Simulation summary

At the PBEsol+DMFT level, MnFePtNi5 (Amm2, no. 38) shows a max. long-lived d moment (PM state) of 3.612 μ_B and a maximum instantaneous local moment of a d shell of 3.762 μ_B. According to PBEsol+DMFT, BaCoGa6 (P4/mmm, no. 123) has a max. long-lived d moment (PM state) of 0.279 μ_B, a maximum instantaneous local moment of a d shell of 1.375 μ_B and a quasiparticle mass enhancement factor m*/m_b of 1.252.